orthorhombic Ba₄InSn₃ [Pmm2] was studied in DFT (r2SCAN), where its average interband ε₂ between 800 and 2500 nm equals 8.9.

tetragonal Al₁₁Hf₅ [P4mm] was studied in DFT (r2SCAN), where its average interband ε₂ between 800 and 2500 nm equals 40.

monoclinic IrPt₂S₆ [C2/m] was studied in r²SCAN+rVV10, where its average interband ε₂ between 800 and 2500 nm equals 8.8.

rhombohedral CuIrNi₂Sc₄ [R3̄m] was studied in DFT (r2SCAN), where its average interband ε₂ between 800 and 2500 nm equals 31.

Within r²SCAN+rVV10, orthorhombic Sb₅Sc₄Zr [Immm] is found to have an average interband ε₂ between 800 and 2500 nm of 14.

orthorhombic BCuIr₂ [Cmcm] was studied in DFT (r2SCAN), where its average interband ε₂ between 800 and 2500 nm equals 31.

Within DFT (r2SCAN), La3Rh9GeB2 [P-3m1] is found to have an average interband ε₂ between 800 and 2500 nm of 15.

hexagonal BaCuPt [P6̄m2] was studied in DFT (r2SCAN), where its average interband ε₂ between 800 and 2500 nm equals 8.2.